First-principles data

Compound & System & Method & Remark & +1/-1 trap level above the Si0.75Ge0.25 valence band edge [eV] \\
\hline
interstitial H near the interface of nitrided SiO2 on Si0.75Ge0.25(110) strained to Si & 9.5 Å into Si0.75Ge0.25 from interface 1, Si coordination 2 (charge +1) and 1 (charge -1) & HISS & one site in one model; the same calculation in HSE06 missed its lab check & 0.76 \\